According to ωB97X-D3(BJ), the gas-phase reaction of Ni(acac)2 with SiH2Cl2 to form Ni(SiHCl2)(acac) and acetylacetone (Hacac) (Hacac: acetylacetone (enol), acac: acetylacetonate) (remark: a ground state's spin is unsure) has an activation entropy at 298 K and 1 bar (from separated reactants, singlet path) of -192.7 J/(mol K) and a zero-point contribution to the activation enthalpy (from separated reactants, singlet path) of -0.4 kJ/mol.

At the ωB97X-D3(BJ) level, the gas-phase conversion of TaBr3F2 to TaBr2F3 via protonolysis by HF with release of HBr shows an activation entropy at 298 K and 1 bar (from separated reactants, singlet path) of -138.9 J/(mol K) and a zero-point contribution to the activation enthalpy (from separated reactants, singlet path) of -4.8 kJ/mol.